First-principles data

compound & symmetry & functional & bulk modulus [GPa] \\
\hline
MnRhAs2 & P-3m1 & r2SCAN meta-GGA & 108 \\